Computed values

When the etch step *HfF4 + HCl(g) → *HfF4-Cl + H (on 1 O) (HCl splitting its H-Cl bond) on amorphous HfO2 (6.7 F nm⁻²) (at a site where one Hf atom starts bonded to O at 1.96, O at 2.03, O at 2.03, F at 2.16, F at 2.18, F at 2.25, F at 2.43 Å, 1.19 nm² cell) is calculated with r²SCAN+rVV10 (remark: one patch of a glass that a learned potential made; one site of one small amorphous model; other bonds change too; the product isn't quite the equation's; the surface is metastable, as it has a lower form), the ZPVE correction to ΔE_rxn (product relative to separated reactants) is 0.17 eV. When a Ga atom (bonded to 4 O; 3.08 Å from the defect) at an O vacancy holding one H (charge -1; as H on metal; the missing O was bonded to 1 In and 2 Ga; nearest metals Ga at 1.5 Å, In at 1.6 Å, Ga at 2.3 Å, Ga at 3.3 Å and Zn at 3.6 Å) in amorphous oxide with a metal composition of In:Ga:Zn = 1:4:1 is calculated with HSE06 on r²SCAN geometries (remark: such values missed their lab check; a learned potential made the glass; metals trap two of the electrons, and in HSE06 such forms are almost never as stable as charge +1), the ⁷¹Ga quadrupolar coupling constant C_Q is 20.4 MHz. When dissociative ionization of gas-phase SiF2I by electron impact to give SiFI⁺ + F + 2e⁻ is calculated with ωB97M-V//ωB97X-D3(BJ) (remark: not checked against measurements), the 0 K thermochemical limit for the reaction is 13.98 eV. When adsorbed SiI on the Si-terminated (011) facet of PtSi (axes chosen so that b < a < c) is calculated with optB88-vdW//rev-vdW-DF2 (remark: the same calculation in rev-vdW-DF2 missed its lab check; some starts fell apart, so it may be short-lived), the formation energy E_f with respect to gaseous SiH4, HI and H2 is -1.28 eV. When C-site N (NC) in 3C-silicon carbide (F-43m) (charge +1) is calculated with HSE06 hybrid DFT, the nitrogen–silicon distance for the 4 closest silicon neighbors is 1.90 angstrom and the force constant k of the N–Si stretch (4 nearest Si atoms) is 4.4 eV/Å². We ran DD-RSH-CAM on interstitial W (W_{i}) in α-aluminum oxide (remark: a lower state may be missing; the guest may have taken a host atom's site; this method missed its lab check on levels) and found that its PL FWHM (300 K, electron capture, initial charge +4) is 0.88 eV. When gaseous GeCl2Br (name: bromodichlorogermyl radical) is calculated with ωB97M-V//ωB97X-D3(BJ) (remark: not checked against measurements), the vertical IP is 9.45 eV, the adiabatic ionization energy is 8.36 eV, the vertical first electron affinity is 2.94 eV, the EA_ad is 3.87 eV and the anion VDE is 4.45 eV. When the reaction Hf(NMe2)4 → C8H23HfN4* + H* (by C-H scission; Hf(NMe2)4 = tetrakis(dimethylamido)hafnium) at a full inhibitor layer of 3-hexyne (bound by hexyne → C6H9* + ½ H2; 3.4 per nm²) on Co(0001) (clean surface) (1.47 nm² cell, gas at 10 Pa) is calculated with transition-state theory on r²SCAN+rVV10 (remark: not checked against measurements; a higher saddle may lie on the way; a product has no bond to the surface, and might desorb; assumes that the H is carried off; with estimated vibrations), the log₁₀ of the net reaction rate per surface site (s⁻¹) at 150 °C, side reactions ignored is -23.8, the log₁₀ of the net reaction rate per surface site (s⁻¹) at 250 °C, side reactions ignored is -20.3 and the log₁₀ of the net reaction rate per surface site (s⁻¹) at 350 °C, side reactions ignored is -17.8. We ran DD-PBE0 on substitutional F at the O site in amorphous InGaZnO4 (at an O site originally bonded to In at 2.06 Å, Zn at 2.16 Å, In at 2.21 Å, In at 2.24 Å) (remark: a learned potential made the glass; not checked against measurements; one site in one model; includes a lasting rearrangement of the glass) and found that its (+1/-1) thermodynamic transition level below the conduction band edge is -0.96 eV. When Zn on Ge's site in free-standing monolayer GeS (puckered) is calculated with r²SCAN+rVV10+SOC (remark: such values missed their lab check), the (0/-1) thermodynamic transition level above the valence band edge is 2.28 eV, the (0/-1) thermodynamic transition level below the conduction band edge is -0.33 eV and the (0/-1) transition level referenced to vacuum is -3.05 eV. When an interstitial O2 molecule in amorphous Ga-Zn oxide (Ga:Zn = 1:5) (at a site beside a void where it rests at charge 0 as a triplet O2 molecule, with O bonded to Zn at 2.29 Å, and O bonded to Zn at 2.44 Å, Fermi level at the conduction band minimum, against O2 gas) is calculated with HSE06 (relaxed in HSE06) (remark: a learned potential made the glass; not checked against measurements, and a related check on crystals missed; without dispersion; one site in one model; includes a lasting rearrangement of the glass), the E_f (q = -2) is -0.26 eV. We ran ωB97M-V/SMD//B3LYP-D4 with no outer waters on the [Ga(C2H3O2)(OH)(H2O)4]⁺ cation in water (octahedral, singlet, ligand bound by 1 carboxyl O; ligand, in any protonation state: acetate) and found that its IAO partial charge of Ga is 1.33 e, its intrinsic atomic orbital charge on the acetate ligand is -0.54 e, its mean IAO partial charge on the H₂O ligands is 0.19 e, its q_IAO(OH ligand) is -0.56 e and its most positive IAO partial charge among the hydrogen atoms is 0.444 e.